Calculated properties

formula	symmetry	case	method	remark	result	expt.
FePTe3	C2/m	-	rev-vdW-DF2	-	volume 24 Å³/atom	-
CoCu	Pmmn	-	PET-OMat-S (machine-learned potential)	-	bulk modulus 166 GPa	-
MgGa2PbO6	R-3	at 3 GPa	r2SCAN meta-GGA	-	mean electron mass 0.32 m_e	-
potassium zinc fluoride	Pm-3m	same cell size and shape as KCdF3	r2SCAN meta-GGA	doubtful	hole mass (harmonic mean over directions) 1.536 m_e	-
Mo2S2SeTe	P3m1	uniaxially strained by -1% along [0001]	PBE+D3(BJ)	-	volume 19 Å³/atom	-
AgGaS2	P3m1	-	r2SCAN+D3(BJ)	-	computed band gap 0.0 eV	AgGaS2 (I-42d): band gap = 2.56 eV
LaLuSi2O7	C2	under +2.25% shear between [100] and [010]	GGA-PBEsol	-	energy relative to the unstrained cell 0.953 meV/atom; shear stress 1.022 GPa	-
ZrSi3C2Ge2	P3m1	at 6 GPa	rev-vdW-DF2	-	volume 14 Å³/atom	-
ScGe2SbTe5	P3m1	-1% uniaxial strain along [11-20]	PBE0	-	computed smallest direct gap 1.240 eV	-
indium monoselenide	-	sheet, uniaxial ε = +2% along the shortest lattice translation	GGA-PBEsol	-	computed band gap 1.6 eV	-
Ba2TiSnO6	Pmm2	-	GGA-PBE	-	volume 14 Å³/atom	-
In2GaAlP4	P-4m2	-	r2SCAN meta-GGA	-	hole mass (harmonic mean over directions) 0.244 m_e	-
MnP-type nickel monosilicide	-	(100) biaxial strain, ε = -1.5%	GGA-PBE	-	longest distance from Ni to its first shell of neighbours 2.721 Å; strain normal to the (100) plane 1.273 %	-
RhPtO4	Cmmm	uniaxially strained by +0.75% along [010]	GGA-PBEsol	-	energy relative to the unstrained cell 0.560 meV/atom; uniaxial stress, positive in tension 2.687 GPa	-
Pb7S4Se3	R-3m	uniaxially strained by -2% along [11-20]	GGA-PBEsol	-	volume 27 Å³/atom	-
GdAu2	P6/mmm	at 3 GPa	WC	-	net moment 2.4 μB/atom	-